Task: estimate the DFT-LDA result for SnGe<sub>3</sub>S<sub>4</sub> [No. 12] (-3% (001) biaxial strain, out-of-plane dimension fixed).
Answer: strain energy 22.24 meV atom⁻¹ and average in-plane stress (tensile positive) -5.987 GPa

Q: What does DFT (PBEsol) give for GaAlPSb [No. 160] (+1.5% biaxial strain parallel to (10-10))?
A: The strain energy is 4.531 meV atom⁻¹ and the average in-plane stress (tensile positive) is 1.958 GPa.